DFT results

GaAs [F-43m], ordered alloy with Cd on 1 of 8 Ga sites, neutral Ga7CdAs8 cell of symmetry F-43m, in tension along [111], other stresses relaxed
functional: DFT-r2SCAN
remark: on a k-mesh that may miss the band edges
calculated bandgap between the highest occupied and lowest unoccupied states when strained 12.5% in tension (zero if the guest species contributes free carriers): 0.00 eV
calculated bandgap between the highest occupied and lowest unoccupied states when strained 15% in tension (zero if the guest species contributes free carriers): 0.00 eV
calculated bandgap between the highest occupied and lowest unoccupied states when strained 16.2% in tension (zero if the guest species contributes free carriers): 0.00 eV
calculated bandgap between the highest occupied and lowest unoccupied states when strained 17.5% in tension (zero if the guest species contributes free carriers): 0.00 eV

cubic silicon [No. 227], compression ∥ [100], all other σ$_{ij}$ = 0
functional: HSE06 on r²SCAN geometries
remark: on a coarse k-mesh that may miss the band edges
E$_{g}$ at σ$_{max}$(r2SCAN): 0.00 eV

cubic indium phosphide [No. 216], uniaxial tension along [111] superimposed on a constant hydrostatic tensile stress of 2 GPa, other stress components relaxed, stress and strain relative to the hydrostatic state
functional: HSE06 on r²SCAN geometries
remark: on a coarse k-mesh that may miss the band edges
E$_{g}$ at σ$_{max}$(r2SCAN): 0.31 eV

Σ25 (430)[001] symmetric tilt grain boundary in diamond-cubic Ge
functional: DFT-HSE06
remark: from thin grains and few k-points, so it can be tenths of an eV off; may depend on the cell's size
calculated bandgap: 0.32 eV
E$_{HOMO}$ − E$_{VBM}$,bulk: 0.09 eV
lowest unoccupied level relative to the bulk CBM: -0.31 eV

Σ5 (430)/(100)[001] asymmetric tilt grain boundary in diamond-cubic C
functional: DFT-PBEsol
remark: from thin grains and few k-points, so it can be tenths of an eV off
calculated bandgap: 3.83 eV